Simulation summary

With transition-state theory on optB88-vdW//r2SCAN+rVV10, we obtain for bis(tert-butylimido)bis(dimethylamido)molybdenum adsorbed on a full inhibitor layer of trimethoxy(propyl)silane (bound by Si(nPr)(OMe)3 + H* → SiC5H13O2* + CH4O; 2.8 per nm²) on a-SiO₂ (4.1 OH/nm²) (cell footprint 1.45 nm², gas pressure set to 10 Pa) (remark: not checked against measurements; one patch of a glass that a learned potential made; the slab has a lower form; with estimated vibrations) a log10 of the fractional coverage of physisorbed or chemisorbed intact molecules in equilibrium with the gas at 250 °C, not counting reactions of -5.9.